Simulation summary

Task: estimate the PET-MAD-S 1.6 (machine-learned potential) result for rock salt HfC (-0.5% biaxial strain parallel to (110)).
Answer: volume 12 Å³/atom

Task: estimate the GFN1-xTB (tight binding) result for B2NAs (P-6m2, No. 187) (remark: doubtful: it relaxed to a cell whose proportions differ from the given one's by over 8%).
Answer: volume 14 Å³/atom

Task: estimate the PET-OMAD-S (machine-learned potential) result for In3P2Sb (P3m1, No. 156).
Answer: volume 28 Å³/atom

Q: What does vdW-DF-cx give for In5N2P3 (Imm2, No. 44) (under uniaxial strain of -1.5% in the [100] direction)?
A: The volume is 21 Å³/atom.